{"formula": "otherwise clean InSb(110)", "case": "reaction AsH3(g) + Cl* → AsH2* + HCl(g) (exchange with a surface group; the molecule's H atom bonds to the surface group's Cl atom, and the rest of the molecule stays on the surface) at a surface In atom, a neighbouring Sb bears H, 1.80 nm² cell", "xc": "ωB97M-V//r²SCAN+rVV10", "remark": "not checked against measurements; a higher saddle may lie on the way; the barrier may be largely the molecule's release from another site", "activation barrier from the adsorbed state [eV]": 2.23, "TS energy vs. separated reactants [eV]": 1.51, "Eb,rev referenced to the adsorbed products [eV]": 1.19}
{"formula": "pristine ZrN(100) surface", "case": "etch step *NH2 + *NH → *N + NH3(g) (NH3 forming from NH2 and a neighbouring NH; once the site has reacted with 3 HF), 1.36 nm² supercell", "xc": "RPBE//r²SCAN+rVV10", "remark": "not checked against measurements; a higher saddle may lie on the way; its electronic state is in doubt; the initial surface may have a lower form; the saddle covers only a later part of the step", "Ea [eV]": 0.64}
{"formula": "(101) face of α-cristobalite SiO₂ carrying 4.9 NH₂ per nm²", "case": "etch step (*O)3Si(NH2) + HCl(g) → (*O)2SiCl(NH2) + *OH (HCl breaking the Si-O back bond), cell area 1.63 nm²", "xc": "HSE06-D3(BJ)//r²SCAN+rVV10 with a CCSD(T) cluster correction", "remark": "r2SCAN+rVV10 missed its lab check on barriers; a higher saddle may lie on the way; a proton is already shared or passed in the adsorbed state; the surface is metastable, as it has a lower form", "energy barrier from the adsorbed reactants to the transition state [eV]": 1.84}
{"formula": "a-Si:H with 10 at.% H (H₁₂Si₁₀₈ model)", "case": "reaction Si-Si + H2S → Si-SH + H-Si of one molecule with one Si-Si bond, mean of representative bonds, n = 3", "xc": "PBE0-D3(BJ) on r²SCAN+rVV10 geometries", "remark": "barely checked against measurements; a learned potential made the glass; probably about 0.2 eV too low, to judge by coupled cluster on molecules; many such bonds gave no path; at some sites the attacked bond doesn't fully break; at some sites it includes the molecule's move from another atom, where it may react more easily", "Ea (from the molecule's lowest state next to the bond) [eV]": 1.07}
{"formula": "β-Si₃N₄(0001) (NH₂: 6.0/nm², NH: 6.0/nm²)", "case": "reaction N-H* + LaCp3 → N-La(C5H5)2* + CpH (first ligand exchange), cell area 1.50 nm²", "xc": "r²SCAN+rVV10", "remark": "this method missed its lab check on barriers", "Ea (from the adsorbed state) [eV]": 1.59, "energy of the transition state with respect to the infinitely separated reactants [eV]": 0.37, "reverse activation barrier Ea,r with respect to the adsorbed products [eV]": 0.20, "maximum rise in energy from any state to a later one on the full reaction and desorption profile [eV]": 1.92}
{"formula": "fluorinated α-Al2O3(0001), with 10.2 F per nm²", "case": "ligand transfer F* + AlCl2(CH3) → Cl* + AlFCl(CH3), which hands Cl to a top Al atom (originally bonded to 2 O and 2 F), 1.37 nm² cell", "xc": "r²SCAN+rVV10", "remark": "this method missed its lab check on barriers; a higher saddle may lie on the way; a lower path may exist; the starting site has a lower form", "intrinsic activation energy (relative to the adsorbed reactant) [eV]": 0.65, "ETS relative to the separated reactants [eV]": -1.03, "reverse barrier height referenced to the adsorbed products [eV]": 0.40}
{"formula": "bare rutile SnO2(110)", "case": "etch step Br2(g) → Br (on 1 O) + Br (on 1 Sn) (Br2 breaking its Br-Br bond), 1.29 nm² cell", "xc": "rev-vdW-DF2//r²SCAN+rVV10", "remark": "not checked against measurements; may be too low, as electrons may enter the slab's coarsely sampled conduction band; sensitive to the slab's thickness", "energy barrier from the adsorbed reactants to the transition state [eV]": 0.37, "ETS (relative to separated reactants) [eV]": -0.65, "reverse barrier [eV]": 0.31}
{"formula": "Si(100)-(2×1), with one H on each dimer atom", "case": "reaction Si-H* + TaF5 → Si-TaF4* + HF (ligand exchange on a hydrogen-ended surface), 1.18 nm² cell", "xc": "HSE06-D3(BJ)//r²SCAN+rVV10", "remark": "not checked against measurements", "Ea (from the adsorbed state) [eV]": 1.68, "energy of the transition state with respect to the infinitely separated reactants [eV]": 1.03, "reverse activation barrier Ea,r with respect to the adsorbed products [eV]": 0.38, "maximum rise in energy from any state to a later one on the full reaction and desorption profile [eV]": 1.68}
{"formula": "clean Ge(111)-2×2 with adatoms", "case": "reaction H2O(g) → OH* + H* (dissociative adsorption; OH goes to the Ge adatom and H to the Ge rest atom) at an adatom and the nearest rest atom (bare Ge and bare Ge), 1.66 nm² cell", "xc": "RPBE//r²SCAN+rVV10", "remark": "r2SCAN+rVV10 missed its lab check on barriers", "activation barrier from the adsorbed state [eV]": 0.85, "TS energy vs. separated reactants [eV]": 0.81, "reverse barrier [eV]": 1.10}
{"formula": "amorphous Si2N2O with 1.7 NH2, 3.4 OH and 3.4 NH per nm²", "case": "etch step (*N)(*O)2Si(OH) + H2O(g) + H2O(g) → (*N)(*O)Si(OH)2 + *OH + H2O(g) (H2O breaking the Si-O back bond, with a second H2O as the proton's relay), at the Si that starts bonded to O at 1.62, O at 1.63, O at 1.63 and N at 1.71 Å, whose 1.63 Å bond breaks, 1.18 nm² cell", "xc": "RPBE//r²SCAN+rVV10", "remark": "r2SCAN+rVV10 missed its lab check on barriers; its edge-sharing tetrahedra may be unusually reactive; one patch of a glass that a learned potential made; one site of one small amorphous model; the surface is metastable, as it has a lower form", "energy barrier from the adsorbed reactants to the transition state [eV]": 1.28, "ETS (relative to separated reactants) [eV]": 0.76, "reverse activation barrier with respect to the adsorbed final state [eV]": 0.66}
{"formula": "(0001) surface of titanium carrying 3.4 I per nm² on the terrace", "case": "etch step *TiI2 + *I → TiI3(g) (the Ti is an adatom, and takes I from the terrace), 1.19 nm² supercell", "xc": "RPBE//r²SCAN+rVV10", "remark": "not checked against measurements; its electronic state is in doubt; r2SCAN+rVV10's magnetism here may be an artefact; the saddle may be that of another motion", "Ea [eV]": 0.34}
{"formula": "WO₃ in the amorphous state", "case": "reaction W-O + HCl → W-Cl + H-O of one molecule with one W-O bond, for the bond with the lowest-lying transition state identified", "xc": "PBE0-D3(BJ) on r²SCAN+rVV10 geometries", "remark": "barely checked against measurements; a learned potential made the glass; its cells are open ones, with large voids; probably about 0.2 eV too low, to judge by coupled cluster on molecules; the search is unsure in glasses with a metal; the molecule may have easier ways to react; the attacked bond doesn't fully break", "Ea (from the molecule's lowest state next to the bond) [eV]": 0.38}
{"formula": "hydrogen-passivated (2×1) reconstruction of the germanium (001) surface, outside the reaction site", "case": "reaction SiH2Cl2(g) → SiHCl2* + H* (dissociative adsorption; SiHCl2 goes to the Sn atom and H to the Ge atom) at the two atoms of one dimer (bare Ge and bare Sn), 2.56 nm² supercell", "xc": "rev-vdW-DF2//r²SCAN+rVV10", "remark": "r2SCAN+rVV10 missed its lab check on barriers; one fragment hasn't reached its own site; the saddle may be that of another motion", "Ea,fwd, largest local-minimum-to-saddle rise [eV]": 0.59, "TS energy vs. separated reactants [eV]": 0.18, "max(Ej − Ei) over all states i and later states j of the reaction path [eV]": 0.59}
{"formula": "clean (110) face of InAs", "case": "reaction Si2H6(g) → SiH3* + SiH3* (dissociative adsorption; SiH3 goes to the In atom and SiH3 to the As atom) at two bonded surface atoms (bare In and bare As), 1.57 nm² supercell", "xc": "RPBE//r²SCAN+rVV10", "remark": "r2SCAN+rVV10 missed its lab check on barriers", "activation barrier from the adsorbed state [eV]": 1.35, "TS energy vs. separated reactants [eV]": 1.58, "reverse barrier [eV]": 1.66, "max(Ej − Ei) over all states i and later states j of the reaction path [eV]": 1.58}
{"formula": "bare bixbyite Sc2O3(111)", "case": "ligand transfer O* + SOCl2 → O-SOCl* + Cl*, which hands Cl to a top Sc atom (originally bonded to 5 O), 1.67 nm² cell", "xc": "RPBE//r²SCAN+rVV10", "remark": "not checked against measurements; the ligand ends on another atom", "intrinsic activation energy (relative to the adsorbed reactant) [eV]": 0.68, "ETS relative to the separated reactants [eV]": 0.62, "reverse barrier [eV]": 2.41}
{"formula": "otherwise clean 2×2 reconstruction of the InP(111)A face", "case": "reaction AsH3(g) + Cl* → AsH2* + HCl(g) (exchange with a surface group; the molecule's H atom bonds to the surface group's Cl atom, and the rest of the molecule stays on the surface) at a surface In atom, co-adsorbed H on an adjacent P, slab supercell with 1.80 nm² surface area per side", "xc": "ωB97M-V//r²SCAN+rVV10", "remark": "not checked against measurements; the barrier may be largely the molecule's release from another site; the saddle may be that of another motion", "activation barrier from the adsorbed state [eV]": 1.17, "TS energy vs. separated reactants [eV]": 0.60, "Eb,rev referenced to the adsorbed products [eV]": 0.09, "maximum uphill energy along the full pathway through desorption, from any state to any later one [eV]": 1.56}
{"formula": "pristine TiN(100) surface", "case": "reaction TiCl3* → TiCl2* + Cl* (further dissociation; following TiCl4 → TiCl3* + Cl*; the grafted Ti is bonded to one N of the surface), 1.16 nm² supercell", "xc": "RPBE//r²SCAN+rVV10", "remark": "not checked against measurements", "Ea [eV]": 1.09, "reverse barrier [eV]": 0.22}
{"formula": "clean m-HfO₂(-111)", "case": "reaction MgCp2 → Mg(C5H5)* + C5H5* (dissociative adsorption), cell area 1.31 nm²", "xc": "r²SCAN+rVV10", "remark": "this method missed its lab check on barriers; a lower path may exist", "Ea (from the adsorbed state) [eV]": 0.35, "energy of the transition state with respect to the infinitely separated reactants [eV]": -0.73, "reverse barrier [eV]": 1.34, "overall barrier Eb (biggest climb from any state to a downstream state in the energy diagram) [eV]": 0.35}
{"formula": "(10-10) surface of ruthenium carrying 1.1 Cl per nm² on the terrace", "case": "etch step *RuCl2 + *Cl → RuCl3(g) (the Ru is an adatom, and takes Cl from the terrace), 0.92 nm² supercell", "xc": "r²SCAN+rVV10", "remark": "not checked against measurements; its electronic state is in doubt; r2SCAN+rVV10's magnetism here may be an artefact", "Ea [eV]": 0.46, "reverse barrier height referenced to the adsorbed products [eV]": 0.11}
{"formula": "F-covered monoclinic ZrO₂(-111), 18.0 F atoms/nm²", "case": "ligand transfer F* + AlCl2(CH3) → Cl* + AlFCl(CH3), which hands Cl to a top Zr atom (originally bonded to 5 F and 3 O), 1.33 nm² supercell", "xc": "r²SCAN+rVV10", "remark": "this method missed its lab check on barriers; a higher saddle may lie on the way; the barrier may be largely the molecule's release from another site; the starting site has a lower form; the surface is metastable, as it has a lower form", "intrinsic activation energy (relative to the adsorbed reactant) [eV]": 0.50, "ETS relative to the separated reactants [eV]": -0.92, "reverse barrier height referenced to the adsorbed products [eV]": 0.55}
{"formula": "hydroxylated bixbyite Y2O3(111), with 3.1 bridging OH per nm²", "case": "reaction O-Y(MeCp)2* + H2O → O-Y(MeCp)(OH)* + MeCpH (co-reactant's ligand exchange; following O-H* + Y(MeCp)3 → O-Y(MeCp)2* + MeCpH; the grafted Y is bonded to one O and one OH of the surface), 1.94 nm² cell", "xc": "rev-vdW-DF2//r²SCAN+rVV10", "remark": "r2SCAN+rVV10 missed its lab check on barriers; the barrier may be largely the molecule's release from another site", "activation barrier from the adsorbed state [eV]": 0.95, "TS energy vs. separated reactants [eV]": -0.01, "Eb,rev referenced to the adsorbed products [eV]": 0.24}
{"formula": "GaN(10-10) with all top-layer Ga and N atoms singly terminated by OH and H, respectively", "case": "etch step *Ga + *NH + HF(g) + H2O(g) → *Ga-F + *NH-H + H2O(g) (HF splitting its H-F bond over Ga and NH, with H2O as the proton's relay), cell area 0.99 nm²", "xc": "rev-vdW-DF2//r²SCAN+rVV10", "remark": "not checked against measurements; a higher saddle may lie on the way; other bonds change too; the saddle may be that of another motion", "energy barrier from the adsorbed reactants to the transition state [eV]": 1.00, "ETS (relative to separated reactants) [eV]": -0.23, "back-reaction barrier from an intermediate [eV]": 1.28}
{"formula": "stepped Si(001)-(2×1) with rebonded SB steps, H-terminated except at the reaction site", "case": "reaction Br* + H* → HBr(g) (recombinative desorption) at the two atoms of the upper terrace's last dimer (Si-Br and Ge-H), 4.73 nm² supercell", "xc": "rev-vdW-DF2//r²SCAN+rVV10", "remark": "r2SCAN+rVV10 missed its lab check on barriers; a lower path may exist; no saddle was found", "Ea [eV]": 2.40}
{"formula": "bare W-terminated WC(0001)", "case": "etch step CHF3(g) → CHF2 (on 3 W) + F (on 3 W) (CHF3 breaking its C-F bond), 0.88 nm² supercell", "xc": "RPBE//r²SCAN+rVV10", "remark": "not checked against measurements", "intrinsic activation energy (relative to the adsorbed reactant) [eV]": 1.33, "ETS relative to the separated reactants [eV]": 1.56, "reverse barrier [eV]": 2.16, "largest cumulative energy rise between any state and a later one on the reaction pathway [eV]": 1.56}